Simulation summary

r2SCAN+rVV10 gives θ-TaN(0001) with a full layer of NH in the next N sites and adsorbed H$_2$S (undissociated, 1.12 molecules/nm²) (remark: an idealized termination) a closest nonbonded contact between adsorbate H and surface Ta of 3.09 angstrom and a maximum change in S–H bond length upon adsorption of 0.012 angstrom.